WMoS3Te in Pm, sheet, 2 layers by r²SCAN+D3(BJ) => calculated minimum direct band gap 0.798 eV
Al4P2AsSb in R3m, Se substituting for Sb, 1 in 4 by r²SCAN => substitution energy -0.6 eV
HfNb2TiC4 in C2/m by SevenNet-l3i5 (machine-learned potential) (remark: without LO-TO splitting) => ω_max(Γ) 709 1/cm
Heusler Co₂MnSi, (110) facet, slab thickness = 5.8 Å by LDA => highest spin moment of any atom 3.078 Bohr magnetons
MgNiO2 in R-3m by PBE => highest spin moment of any atom 1.551 Bohr magnetons
orthorhombic PtGe, (010) facet, slab thickness = 7.4 Å by revPBE (remark: doubtful: it includes the strain energy of another functional's geometry) => surface energy σ 1.0 J/m^2
tetragonal GeSi₇ in P4̄m2, tetragonal, neutral interstitial oxygen atom, (001) biaxial strain ε = -3%, 32-atom cell, Si-rich limit by SevenNet-l3i5 (machine-learned potential) => E_form -1.8 eV
B1 SrO, (110) facet, slab thickness = 7.2 Å by HSE06 => E_vac − E_VBM 4.0 eV
tetragonal Ti₂GaAl in P4/mmm, tetragonal, (110) facet, slab thickness = 8.0 Å by PBE => average DOS within approximately ±0.2 eV of the Fermi level 1.117 states/eV per atom
corundum-type In₂O₃ in R3̄c, rhombohedral, (0001) facet, slab thickness = 4.8 Å by PBE => E_vac − E_VBM 5.7 eV [experiment: In2O3 (Ia-3): ionisation energy 8.15 eV]
hexagonal SnC in P6₃mc, hexagonal, neutral tin interstitial, 36-atom simulation cell by PBE => largest host-atom relaxation distance 1.769 Å
tetragonal Ga₃PAs₂ in I4̄m2, tetragonal, (100) facet, slab thickness = 7.9 Å by PBEsol+D3 => surface energy σ 0.9 J/m^2